Calculated properties

[HSE06+D3(BJ)] H2InBr5 (P1, #1), on the lattice of H2GaBr5: calculated minimum direct energy gap = 3.986 eV
[revPBE0] MgCu2GeSe4 (I-42m), +1.5% uniaxial strain along [001]: calculated minimum direct energy gap = 1.878 eV
[HSE06+D3(BJ)] alpha-SeO2, -2% biaxial strain in the (001) plane: calculated minimum direct energy gap = 5.389 eV, E_strained − E_unstrained = 2.423 meV/atom, ⟨σ∥⟩ (tension positive) = -1.454 GPa
[HSE06] SrAl2P2 (P6_3/mmc, #194): calculated minimum direct energy gap = 2.015 eV
[HSE06] Sc3GaAlN5 (I4mm, #107), on the lattice of Sc3InAlN5: calculated minimum direct energy gap = 1.529 eV
[HSE06] Al5P3As2 (Imm2, #44), at 2 GPa: calculated minimum direct energy gap = 2.129 eV
[r2SCAN+D3(BJ)] CdMg7O8 (P3m1, #156): calculated minimum direct energy gap = 3.327 eV
[HSE06] RbSnSb (R3m, #160), on the lattice of RbSnAs: calculated minimum direct energy gap = 1.627 eV
[TASK] In3Ga2Al2Sb7 (R3m, #160): calculated minimum direct energy gap = 0.384 eV
[HSE06] KLiMg2As2 (P4mm, #99): calculated minimum direct energy gap = 1.856 eV
[r²SCAN] Rh2O3(II)-type Ga2O3, +2% biaxial strain in the (100) plane, other dimensions held: calculated minimum direct energy gap = 2.931 eV; vs experiment: unstrained Ga2O3 (β, C2/m): smallest direct gap 4.9 eV (ARPES)
[PBEsol] Mg3ZnSeTe3 (Cm), -1.5% biaxial strain in the (100) plane: calculated minimum direct energy gap = 1.548 eV